DFT results

With r²SCAN+SOC, we obtain for NbMo5 [#12] a D(E) averaged from about 0.4 eV below to about 0.4 eV above E_F of 0.543 states/eV per atom.
Calculations on Ca3Au9Sn2 [#12] with PBEsol (remark: doubtful: it relaxed to a cell whose proportions differ from the given one's by over 8%) yield a D(E) averaged from about 0.4 eV below to about 0.4 eV above E_F of 0.379 states/eV per atom.
Calculations on Ti4Au4Al3Tl [P-43m] with PBEsol yield a ΔH_f of -0.4 eV atom⁻¹.
With HSE06, we obtain for the (100) surface of TaNb8 [I4/mmm] (4.9 Å film) (remark: doubtful) a D(E) averaged from about 0.2 eV below to about 0.2 eV above E_F of 0.609 states/eV per atom.
Calculations on SiSTe [#14] with HSE06+D3 yield a theoretical direct band gap of 2.913 eV.
Calculations on a Pt substitutional on Pd (PtPd) (4-fold site) in La2Pd3AgP4 [#21] (1 in 9) with r2SCAN yield an energy of substitution of 0.1 eV.
Calculations on Y3RhGa3Si2 [#157] with HSE06 yield a D(E) averaged from about 0.4 eV below to about 0.4 eV above E_F of 0.214 states/eV per atom.
With HSE06, we obtain for a neutral Co vacancy (VCo) (next to 6 Co, 1 Cu and 7 Ti) in Ti3Co4Cu [#166] (32-atom cell, from the pure elements) (remark: doubtful: it includes the strain energy of another functional's geometry) an E_f of 0.6 eV.
Calculations on a Se substitutional on Cl (SeCl) in Ag2ZnCl4 [#82] (12.5% Se) with PBEsol yield a total spin moment per cell of 1 μB.
With r2SCAN, we obtain for the (010) surface plane of RbO2 [#15] (6.8 Å film) a mean nearest-neighbour (NN) spacing of 1.816 Å, a slab thickness between the outermost nuclei of 5.436 Å and a shortest interatomic distance d_min of 1.319 Å.
With r2SCAN, we obtain for CoNiCu2 [P3m1] a polycrystalline longitudinal sound velocity of 5.565 km s⁻¹, an aggregate shear-wave velocity V_S of 2.831 km s⁻¹ and a Debye temperature Θ_D from the average sound velocity of 423.8 K.
With PBEsol, we obtain for Pb substituting for In in Y3Rh2AgIn3 [P-62m] (16.7% Pb) a D(E) averaged from about 0.4 eV below to about 0.4 eV above E_F of 0.571 states/eV per atom.
With r2SCAN, we obtain for Ir substituting for Pt (11-fold site) in Pt5SnP [P4/mmm] (1 in 20) a D(E) averaged from about 0.4 eV below to about 0.4 eV above E_F of 0.311 states/eV per atom.
Calculations on the (11-20) surface of Ru2Ni3Cu2 [R-3m] (5.2 Å film) with r2SCAN yield a mean nearest-neighbour (NN) spacing of 2.403 Å, a slab thickness between the outermost nuclei of 3.730 Å and a shortest interatomic distance d_min of 2.340 Å.
With r2SCAN, we obtain for a Co substitutional on Ir (CoIr) (next to 4 In and 8 Ir) in ordered Ir3In0.5Al0.5 [#123] (1 in 24) a cell length a of 3.902 Å, a cell parameter along the c axis of 7.719 Å, an average of the 12 shortest interatomic distances from the doping site of 2.772 Å and a ΔV/V (per-atom volumes) of -0.438 %.
With PBEsol, we obtain for a neutral Ta vacancy (VTa) in Zr3Ta2Ge3 [#193] (32-atom cell, from the pure elements) an E_f of 1.9 eV.